{"compound": "monoclinic ZrO2", "space_group": "P21/c", "system": "Cr on Zr's site, charge -1, spin 3/2, about C1 symmetry, nucleus: Zr with 7 O at 2.05 to 2.31 Å, 3.3 Å from the atom with the most spin", "method": "DD-PBE0 on HSE06 geometries", "remark": "hardly checked against measurements for such a metal; the isotropic part is numerically unsure by about 3 MHz; the isotropic part lacks core polarization", "isotropic ⁹¹Zr HFCC [MHz]": -2.65}
{"compound": "gaseous AlCl(OH)", "system": "name: chloro(hydroxo)aluminium", "method": "binary-encounter-Bethe (BEB) theory on Hartree-Fock orbitals with an ωB97M-V threshold", "remark": "this method missed its lab check", "maximum total electron-impact ionization cross section [Å²]": 7.74}